Simulation summary

formula, system, method, remark, shortest bond from adsorbate P to surface Ru [Å]
Ru(PF3)(ads) on CO-precovered Ru(0001) with a CO areal density of 5.9 × 10^14 cm⁻², slab cell with a surface area of 1.02 nm², rev-vdW-DF2, a bond is so stretched that an adsorbate may be little more than its pieces; a ligand is bound by another atom than usual, 2.20